Simulation summary

We ran DFT (r2SCAN) on bcc rubidium (remark: At 298 K the displacement of Rb is too large for harmonic theory to hold) and found that its Rb root mean square displacement (1D RMSD) at 298 K is 0.417 angstrom.
When iron(II) dihydrogen diphosphate (space group C2/c) is calculated with r2SCAN+U, the Fe root mean square displacement (1D RMSD) at 298 K is 0.085 angstrom, the H root mean square displacement (1D RMSD) at 298 K is 0.146 angstrom, the P root mean square displacement (1D RMSD) at 298 K is 0.079 angstrom and the O root mean square displacement (1D RMSD) at 298 K is 0.105 angstrom.
When PdCa6O8 (space group Fm-3m) is calculated with DFT (r2SCAN), the Ca root mean square displacement (1D RMSD) at 298 K is 0.073 angstrom, the Pd root mean square displacement (1D RMSD) at 298 K is 0.056 angstrom and the O root mean square displacement (1D RMSD) at 298 K is 0.075 angstrom.
When ordered Ba0.75Ca0.25F2 (space group I4/mmm) is calculated with DFT (r2SCAN), the Ba root mean square displacement (1D RMSD) at 298 K is 0.089 angstrom, the Ca root mean square displacement (1D RMSD) at 298 K is 0.095 angstrom and the F root mean square displacement (1D RMSD) at 298 K is 0.114 angstrom.
When CoSrLiF6 (space group P21/c) is calculated with r2SCAN+U, the Li root mean square displacement (1D RMSD) at 298 K is 0.135 angstrom, the Sr root mean square displacement (1D RMSD) at 298 K is 0.095 angstrom, the Co root mean square displacement (1D RMSD) at 298 K is 0.090 angstrom and the F root mean square displacement (1D RMSD) at 298 K is 0.125 angstrom.
When W2ScYN6 (space group C2/c) is calculated with DFT (r2SCAN), the Y root mean square displacement (1D RMSD) at 298 K is 0.069 angstrom, the Sc root mean square displacement (1D RMSD) at 298 K is 0.072 angstrom, the W root mean square displacement (1D RMSD) at 298 K is 0.062 angstrom and the N root mean square displacement (1D RMSD) at 298 K is 0.086 angstrom.
When LuO2H2Cl (space group Pnma) is calculated with r2SCAN+rVV10, the Lu root mean square displacement (1D RMSD) at 298 K is 0.076 angstrom, the O root mean square displacement (1D RMSD) at 298 K is 0.085 angstrom, the H root mean square displacement (1D RMSD) at 298 K is 0.156 angstrom and the Cl root mean square displacement (1D RMSD) at 298 K is 0.102 angstrom.
We ran DFT (r2SCAN) on Ti3Sn (space group Cmcm) and found that its Ti root mean square displacement (1D RMSD) at 298 K is 0.082 angstrom and its Sn root mean square displacement (1D RMSD) at 298 K is 0.073 angstrom.
When Fe2HfSi2 (space group Pbcm) is calculated with DFT (r2SCAN), the Hf root mean square displacement (1D RMSD) at 298 K is 0.060 angstrom, the Fe root mean square displacement (1D RMSD) at 298 K is 0.064 angstrom and the Si root mean square displacement (1D RMSD) at 298 K is 0.067 angstrom.
We ran DFT (r2SCAN) on Cu3PSe2S2 (space group Pmn21) and found that its Cu root mean square displacement (1D RMSD) at 298 K is 0.124 angstrom, its P root mean square displacement (1D RMSD) at 298 K is 0.083 angstrom, its Se root mean square displacement (1D RMSD) at 298 K is 0.095 angstrom and its S root mean square displacement (1D RMSD) at 298 K is 0.092 angstrom.
We ran r2SCAN+U on SrMn2P4O14 (space group P-1) and found that its Sr root mean square displacement (1D RMSD) at 298 K is 0.106 angstrom, its Mn root mean square displacement (1D RMSD) at 298 K is 0.072 angstrom, its P root mean square displacement (1D RMSD) at 298 K is 0.073 angstrom and its O root mean square displacement (1D RMSD) at 298 K is 0.100 angstrom.
We ran DFT (r2SCAN) on BaO2 (space group C2/c) and found that its Ba root mean square displacement (1D RMSD) at 298 K is 0.089 angstrom and its O root mean square displacement (1D RMSD) at 298 K is 0.121 angstrom.
We ran r2SCAN+U on CsNi2F6 (space group Fd-3m) and found that its Cs root mean square displacement (1D RMSD) at 298 K is 0.159 angstrom, its Ni root mean square displacement (1D RMSD) at 298 K is 0.078 angstrom and its F root mean square displacement (1D RMSD) at 298 K is 0.123 angstrom.
We ran DFT (r2SCAN) on gallium tantalate (space group C2/m) and found that its Ga root mean square displacement (1D RMSD) at 298 K is 0.072 angstrom, its Ta root mean square displacement (1D RMSD) at 298 K is 0.060 angstrom and its O root mean square displacement (1D RMSD) at 298 K is 0.086 angstrom.
We ran DFT (r2SCAN) on VCr2S4 (space group C2/m) and found that its Cr root mean square displacement (1D RMSD) at 298 K is 0.073 angstrom, its V root mean square displacement (1D RMSD) at 298 K is 0.075 angstrom and its S root mean square displacement (1D RMSD) at 298 K is 0.075 angstrom.
When zirconium disulfide (space group R-3m) is calculated with r2SCAN+rVV10, the Zr root mean square displacement (1D RMSD) at 298 K is 0.095 angstrom and the S root mean square displacement (1D RMSD) at 298 K is 0.085 angstrom.